Calculated properties

- LiIn2Te3I in #8: DFT-PBEsol computed direct gap Eg,dir 1.016 eV
- Mo4SSe3Te4 in #8, shear strain of +2.4% between the [010] and [100] directions: r2SCAN+rVV10 computed direct gap Eg,dir 1.103 eV
- SrN6 in #11: hybrid DFT (HSE06) computed direct gap Eg,dir 5.191 eV, median optical transition energy 7.119 eV
- Mg2GeSe4 in Fd-3m, +1.5% biaxial strain in the (001) plane, other dimensions held: LC-ωPBE computed direct gap Eg,dir 4.980 eV, E_strain 4.933 meV atom⁻¹, average in-plane stress (σxx + σyy)/2 (tensile > 0) 2.488 GPa; vs measured: unstrained Mg2GeSe4 (orthorhombic, Pnma): band gap 2.02 eV (single crystal)
- SnPb2O4 in Pmc21: DFT-PBEsol computed direct gap Eg,dir 0.587 eV
- S2As2O9 in #14, pressure: 1.5 GPa: rVV10 computed direct gap Eg,dir 4.092 eV
- C24H10F24N10Co2 in P-1: r2SCAN+rVV10 computed direct gap Eg,dir 2.543 eV
- NiZn2O4 in #74, -1.5% equibiaxial strain in (010): hybrid DFT (HSE06) (remark: doubtful) computed direct gap Eg,dir 0.950 eV
- GaAl5P5As in P3m1, -1.2% biaxial strain in the (0001) plane: vdW-DF3-opt1 computed direct gap Eg,dir 1.871 eV
- Sr2PdH4 in #139: DFT (r2SCAN) computed direct gap Eg,dir 1.459 eV
- TlMgSbBr6 in #149, pressure: 1 GPa: hybrid DFT (HSE06) computed direct gap Eg,dir 3.446 eV, mh* (harmonic average over directions) 1.509 m_0
- ZnTe in #181: TPSSh computed direct gap Eg,dir 1.107 eV; vs measured: ZnTe (F-43m): band gap 2.26 eV (298 K)